DFT results

SCAN+rVV10 run on B4AlN2As3 (R3m) (remark: doubtful: it includes the strain energy of another functional's geometry) finished: enthalpy of formation = -0.30 eV atom⁻¹
GGA-PBEsol run on Pt1 Ta1 Zr1 (P4/nmm, no. 129) finished: calculated band gap = 0.00 eV
optPBE-vdW run on As1 Ge5 W3 (C2, no. 5), constrained to the Ta3Ge5As lattice finished: near-Fermi-level density of states (DOS, window half-width ≈ 0.2 eV) = 0.436 states/eV per atom
r²SCAN run on B1 In2 N1 Sb2 (Cm, no. 8) (remark: without LO-TO splitting) finished: ω_max(Γ) = 962 1/cm
PET-OMat-S (machine-learned potential) run on KRbLaYTe4 (P2/m), +0.8% biaxial strain in the (001) plane finished: lowest zone-centre optic mode frequency (negative when imaginary) = 44.16 1/cm
HSE run on Ga4AlP2BiSb2 (Cm) finished: electron effective mass = 0.06 m₀
HISS run on In4NPAs2 (R3m), +2% uniaxial strain along [1-100], other dimensions held finished: calculated band gap = 0.00 eV
PET-OMat-S (machine-learned potential) run on Co2 Pb1 Sc1 (Fm-3m, no. 225) finished: volume per atom = 15.7 Å³ per atom
r²SCAN run on Al1 K1 Si1 (P63/mmc, no. 194) finished: lattice constant a = 4.227 Å, unit cell dimension c = 10.96 Å, ρ_calc = 1.844 g/cm³, nearest-neighbor distance averaged over all atoms = 2.850 Å
r²SCAN+SOC run on Ga1 Hf2 Zn1 (Amm2, no. 38) (remark: doubtful: it includes the strain energy of another functional's geometry) finished: enthalpy of formation = -0.40 eV atom⁻¹
r²SCAN+rVV10 run on Ge2 V1 (P6222, no. 180) finished: near-Fermi-level density of states (DOS, window half-width ≈ 0.4 eV) = 0.494 states/eV per atom
HSE run on wurtzite BP (P63mc) finished: calculated band gap = 1.70 eV [measured: BP (adamantine, F-43m): band gap = 2.0 eV (300 K)]
r²SCAN run on Mg4TeSe3 (Pm-3m), -1% biaxial strain in the (111) plane (remark: without LO-TO splitting) finished: ω_max(Γ) = 280 1/cm
r²SCAN run on Ba2 Bi1 La1 O6 (C2/m, no. 12) finished: lowest zone-centre optic mode frequency (negative when imaginary) = 56.20 1/cm
HSE run on Cd2 Hg2 S5 Zn1 (Imm2, no. 44) finished: calculated band gap = 1.36 eV
PET-OMAD-S (machine-learned potential) run on Hf2 Pt1 V3 (R-3m, no. 166), uniaxial [0001] strain of -0.75% (remark: without LO-TO splitting) finished: ω_max(Γ) = 323 1/cm
HSE run on Ag1 Ga1 Mn2 Te4 (I-42m, no. 121), constrained to the AgMn2InTe4 lattice (remark: without LO-TO splitting) finished: ω_max(Γ) = 189 1/cm
PET-OMat-S+D3(BJ) (machine-learned potential) run on Al1 Ga5 N2 P4 (P3m1, no. 156), +0.8% isotropic strain within the (11-20) plane finished: strain energy Es = 1.388 meV per atom, average in-plane stress (tensile positive) = 1.597 GPa
r²SCAN+SOC run on B1 Ga4 P4 Sb1 (R3m, no. 160), P = 6 GPa finished: volume per atom = 18.8 Å³ per atom
GGA-PBEsol run on BeZnGe2As4 (I-42m) finished: enthalpy of formation = -0.13 eV atom⁻¹
r²SCAN run on ordered BaSe0.8Te0.2 (I4/m, no. 87) (remark: doubtful) finished: electron effective mass = 0.42 m₀
LAK run on Ba2 Cl1 H3 (P-3m1, no. 164) finished: volume per atom = 21.1 Å³ per atom
evGW0@PBEsol run on Al1 In2 N3 (I-4m2, no. 119), -0.75% isotropic strain within the (001) plane finished: calculated direct band gap = 1.214 eV
GGA-PBEsol run on Au2 La3 Ni2 (C2/m, no. 12) finished: volume per atom = 23.0 Å³ per atom